formula  system  theory  remark  result
the gas-phase reaction Rh(iPr-amd)(CO)2 + H2 → RhH(CO)2 + HiPr-amd  iPr-amd: N,N'-diisopropylacetamidinato  r²SCAN-D4//PBE0-D3(BJ)  not checked against measurements; the saddle lies below the separated products; oxidative addition wasn't searched  one-step barrier height in enthalpy at 298 K with respect to the free reactants 76.0 kJ mol⁻¹
freestanding (001)-oriented tetragonal Hf0.5Zr0.5O2 (P42/nmc) thin film with a thickness of 4 cation layers  cations ordered in alternating Hf and Zr planes, 2 H2O added to each face of the 26 Å² surface cell, Miller indices for a 3.6 × 3.6 × 5.2 Å cell  one-shot HSE06 on r²SCAN+rVV10 orbitals and geometries  this method missed its lab check; it may have no barrier to the lower form; sensitive to the arrangement of H; only metastable; the k-mesh can miss a band edge  depth of the bulk valence band maximum below the higher of the two surface vacuum levels 6.74 eV; ionization energy from the bulk VBM at the surface with the lower vacuum level 6.17 eV
hydroxylated monoclinic ZrO2(-111) with 4.5 bridging OH nm⁻²  reaction [C5H13O2Si]* + Ru(tmm)(CO)3 → [C5H13O2Si]Ru(tmm)(CO)2* + CO (Ru(tmm)(CO)3 = tricarbonyl(trimethylenemethane)ruthenium) at a full inhibitor layer of trimethoxy(propyl)silane (bound by Si(nPr)(OMe)3 + H* → SiC5H13O2* + CH4O; 2.3 per nm²), less one molecule per cell,, surface cell area 1.33 nm², p = 10 Pa  transition-state theory on optB88-vdW//r²SCAN+rVV10  not checked against measurements; from a constrained structure, not a true saddle; the final products' energy is unknown; with estimated vibrations  log10 of the net rate per site in s⁻¹ at 150 °C, for this reaction in the absence of competing ones -30.4; log10 of the net rate per site in s⁻¹ at 250 °C, for this reaction in the absence of competing ones -23.3; log10 of the net rate per site in s⁻¹ at 350 °C, for this reaction in the absence of competing ones -19.5
InGaZnO4 (amorphous, low density, 5.53 g/cm³)  O atom (bonded to 2 In and 1 Ga; 2.67 Å from the defect) at an O vacancy holding one H (charge -1; as H on metal; the missing O was bonded to 1 In, 1 Ga and 2 Zn; nearest metals Ga at 1.9 Å, Zn at 2.0 Å, In at 2.2 Å, Zn at 2.7 Å and Ga at 3.5 Å)  r²SCAN  not checked against measurements; a learned potential made the glass; it may ionize in a larger cell; metals trap two of the electrons, and in HSE06 such forms are almost never as stable as charge +1; without the cell's charged background, about 0.2 eV higher per unit of positive charge; with the core hole its sign may differ  initial-state O 1s core-level binding energy shift relative to the O average in the defect-free film 0.15 eV; initial-state O 1s core-level binding energy shift relative to the same atom in the defect-free structure -0.02 eV
the reaction SiHBr* → SiH* + Br* on Si-terminated tetragonal MoSi2(112)  -  harmonic transition-state theory on rev-vdW-DF2  this method missed its lab check on barriers  log10 of the rate constant of the forward reaction in s⁻¹ at 200 °C 10.9; log10 of the rate constant of the forward reaction in s⁻¹ at 300 °C 11.2; log10 of the rate constant of the forward reaction in s⁻¹ at 400 °C 11.3
organosilicate glass (SiCOH) with CH2 as a quarter of its bridges (modelled as Si32C16O48H32)  one NO molecule, at one cell's bottleneck, in a ring of 7 Si and 7 O atoms, centred 2.4 Å from the nearest atom of the undisturbed glass, closest contact N to O 2.57 Å  transition-state theory on r²SCAN+rVV10  not checked against measurements; the glass is a bond-switching model; the search can miss sites where the gas takes an electron or reacts; uncertain by an order of magnitude or more; a real film may be far more permeable  log₁₀[P/(mol m⁻¹ s⁻¹ Pa⁻¹)] (that cell, dilute gas, 25 °C) -19.6; log₁₀[P/(mol m⁻¹ s⁻¹ Pa⁻¹)] (that cell, dilute gas, 200 °C) -18.0; log₁₀[P/(mol m⁻¹ s⁻¹ Pa⁻¹)] (that cell, dilute gas, 400 °C) -17.1
electron-induced ion-pair dissociation of gaseous Si2H5Cl into SiH3⁺ and SiH2Cl⁻  parent molecule: chlorodisilane  r²SCAN-D4//ωB97X-D3(BJ)  not checked against measurements  0 K thermochemical threshold energy 9.65 eV
ZnO  Sn-Mg pair (Sn_{Zn}–Mg_{Zn}), charge +2, atom: O with 1 Sn at 1.98 Å, 1 Mg at 2.03 Å and 2 Zn at 2.08 to 2.09 Å, 2.0 Å from the defect  PBEsol ΔSCF on r²SCAN geometries  such values missed their lab check  ΔEB(O 1s) relative to the perfect crystal 1.64 eV